Calculated properties

C15 ZrZn2 (Fd-3m)
functional: MACE-MPA-0 (machine-learned potential)
polycrystalline longitudinal sound velocity: 4.728 km s⁻¹
polycrystalline shear wave velocity: 2.629 km s⁻¹
Debye temperature (elastic): 341.1 K
experimental value: Debye temperature 327 K (cubic Laves phase, MgCu2 type, polycrystal, calorimetric, at 0 K, zero field)

tetragonal YInN2 (P4/nmm, no. 129)
functional: GGA-PBEsol
hole effective mass (harmonic mean over directions): 0.711 mₑ

orthorhombic Zr2SiGe (Pmmm, no. 47)
functional: r²SCAN
density: 6.236 g/cm³
mean nearest-neighbour distance: 2.738 Å
unit-cell parameter a: 3.793 Å
lattice parameter b: 3.950 Å
c-axis length: 5.031 Å
⟨dNN⟩ (Zr site, 12-fold coordination): 3.029 Å

trigonal SiGe5C2 (P3m1, no. 156)
functional: LDA
E_form: 1.04 eV/atom

monoclinic InGaAlP3 (Cm, no. 8)
functional: GGA-PBEsol
hole effective mass (harmonic mean over directions): 0.243 mₑ

SrIn4 (I4/mmm)
functional: GGA-PBEsol
density: 6.375 g/cm³
mean nearest-neighbour distance: 3.017 Å
unit-cell parameter a: 4.861 Å
c-axis length: 12.06 Å
average distance from the In site to the atoms in its nearest-neighbour shell: 2.910 Å

trigonal Ag3Bi2 (P-3m1, no. 164)
functional: GGA-PBE
atomic volume: 25.0 Å^3/atom

monoclinic BGaAl2Sb4 (Cm, no. 8)
functional: PET-MAD-S 1.6 (machine-learned potential)
atomic volume: 26.2 Å^3/atom